Calculations on BaAgP (P6$_3$/mmc) with PBEsol yield a net magnetic moment of 0.0 μB/atom.